At the r2SCAN on HSE06 geometries level, a pair made of tungsten incorporated on the hafnium sublattice and yttrium incorporated on the hafnium sublattice (W_Hf–Y_Hf) in monoclinic hafnium dioxide (charge 0, spin 1/2, about C1 symmetry, nucleus: O with 1 W at 1.93 Å and 2 Hf at 2.16 to 2.17 Å, 1.93 Å from the atom with the most spin) (remark: the sign means little, as η is near 1) shows a nuclear quadrupole coupling constant of ¹⁷O of -2.40 MHz.
At the r2SCAN on HSE06 geometries level, a pair made of chlorine incorporated on the oxygen sublattice and silicon incorporated on the aluminum sublattice (Cl_O–Si_Al) in corundum (aluminium oxide) (charge +1, spin 1/2, about C1 symmetry, nucleus: O with 1 Si at 1.68 Å and 3 Al at 1.88 to 2.12 Å, 1.68 Å from the atom with the most spin) (remark: this charge is never the stable one) shows a nuclear quadrupole coupling constant of ¹⁷O of -2.77 MHz and a net unpaired spin inside the atomic Voronoi polyhedron of 0.053 electrons.
At the PBEsol on HSE06 geometries level, Zr on La's site next to a vacancy of O in hexagonal La2O3 (P-3m1) (charge 0, spin 1/2, on the O site with 4 La at a mean 2.39 Å, about Cs symmetry, nucleus: O with 1 Zr at 2.06 Å and 3 La at 2.37 to 2.46 Å, 2.06 Å from the atom with the most spin, mean of 2 alike) (remark: this charge is never the stable one; the sign means little, as η is near 1) shows a nuclear quadrupole coupling constant of ¹⁷O of -0.64 MHz.
At the HSE06 level, a pair made of titanium incorporated on the hafnium sublattice and the hydrogen interstitial (Ti_Hf–H_i) in zircon-type hafnium(IV) silicate (charge 0, spin 1/2, about C1 symmetry, nucleus: O with 1 Si at 1.62 Å, 1 Ti at 2.14 Å and 1 Hf at 2.23 Å, 2.14 Å from the atom with the most spin) (remark: the sign means little, as η is near 1) shows a nuclear quadrupole coupling constant of ¹⁷O of 2.87 MHz and a η of 0.97.